Computed values

We ran r²SCAN with spin–orbit coupling on La3CuO2S3 (Pnma) and found that its r2SCAN gap with the coupling is 1.23 eV. When K2BaZn2S4 (C2/m) is calculated with r²SCAN with spin–orbit coupling, the r2SCAN gap with the coupling is 2.53 eV.